Calculated properties

| Crystal | System | Theory | Remark | Result |
|---|---|---|---|---|
| molecular O₂ interstitial defect in a-InGaZnO₄ cooled at a rate of 270 K ps⁻¹ | at a site beside a void where it rests at charge 0 as a triplet O2 molecule, with O bonded to no metal, and O bonded to In at 2.52 Å | HSE06 | a learned potential made the glass; not checked against measurements, and a related check on crystals missed; one site in one model | (0/2-) CTL below the CBM 0.42 eV; (0/1-) CTL below the CBM 0.68 eV; (1-/2-) CTL below the CBM 0.16 eV |
| F_O in amorphous Ga-Zn oxide (Ga:Zn = 5:1) | at an O site originally bonded to Ga at 1.79 Å, Ga at 1.88 Å, Ga at 1.91 Å | HSE06 (relaxed in HSE06) | a learned potential made the glass; not checked against measurements; one site in one model | (1+/1-) CTL below the CBM 0.70 eV |
| F_O in amorphous Ga-Zn oxide (Ga:Zn = 2:1) | at an O site originally bonded to Ga at 1.89 Å, Ga at 1.93 Å, Ga at 1.96 Å | DD-PBE0 | a learned potential made the glass; not checked against measurements; one site in one model; includes a lasting rearrangement of the glass | (1+/1-) CTL below the CBM 0.55 eV |
| interstitial H in amorphous In-Ga-Zn oxide (In:Ga:Zn = 2:1:1) | mean over samples | r²SCAN | a learned potential made the glass; not checked against measurements; the RPA puts such levels lower in energy | Ec − E(+1/-1) between the ground-state sites of the two charge states (q = -1: hydride only) -1.15 eV |
| interstitial O in amorphous In-Zn oxide (In:Zn = 1:1) | at a site where it rests at charge 0 as a peroxide ion, with O bonded to Zn at 1.99 Å, Zn at 2.16 Å, In at 2.21 Å, and O bonded to Zn at 2.12 Å, Zn at 2.19 Å, In at 2.30 Å | r²SCAN | a learned potential made the glass; not checked against measurements, and a related check on crystals missed; the RPA puts such levels lower in energy; one site in one model | (0/2-) CTL below the CBM 0.37 eV |
| an adatom of H on free-standing monolayer h-BN | - | dielectric-dependent range-separated hybrid r2SCAN | the conduction band edge is a weakly bound state; such values missed their lab check | (1+/0) CTL below the CBM 3.96 eV; (0/1-) CTL below the CBM 3.54 eV |
| F_O in amorphous In-Ga oxide (In:Ga = 3:1) | at an O site originally bonded to Ga at 1.85 Å, In at 2.17 Å, In at 2.31 Å, In at 2.32 Å | HSE06 | a learned potential made the glass; not checked against measurements; one site in one model; includes a lasting rearrangement of the glass | (1+/1-) CTL below the CBM -1.57 eV |
| N on O's site in amorphous In-Ga-Zn oxide (In:Ga:Zn = 2:1:3) | at an O site originally bonded to Zn at 1.89 Å, In at 2.05 Å, In at 2.12 Å | HSE06 | a learned potential made the glass; not checked against measurements, and a related check on crystals missed; a single hole may be bound too weakly; one site in one model | (1+/0) CTL below the CBM 0.42 eV; (0/1-) CTL below the CBM -0.05 eV; (1+/0) CTL above the VBM 1.60 eV; (0/1-) CTL above the VBM 2.07 eV |